Simulation summary

crystal; space group; measured; theory; result
Rb2GeS3; C2/m; -; r²SCAN+rVV10; magnetic moment 0.00 μ_B/atom
Heusler SnZrCo2; -; density 8.99 g/cm³ (AlCu2Mn type, X-ray density); r2SCAN meta-GGA; "crystal density 8.87 g/cm^3; decomposition energy ΔEd (compound minus competing phases) -39 meV/atom; cohesive energy 5.00 eV/atom; D(EF) 0.19 per eV per atom"
Sc3HfO; P4/mmm; -; r²SCAN+rVV10; atomic volume 18.5 Å³/atom
rhombohedral Y2SiTe; #166; -; Boltzmann equation in the hybrid HSE06; "fractional contribution of the wave-like channel to κph at T = 300 K (BTE, HSE06 force constants) 0.48 %; mean relative phonon linewidth at 300 K (HSE06) 0.5 %"